Formula & Symmetry & Theory & Formation energy referenced to the Fm-3m phases of NaCl and NaI [meV/atom] \\
\hline
Na3ICl2 & C2/c & DFT (PBEsol) & 32.75 \\